rev-vdW-DF2 predicts that BaBi3 (Pm-3m) (remark: doubtful) has an electronic density of states near the Fermi level (within about 0.4 eV) of 0.581 states/eV per atom.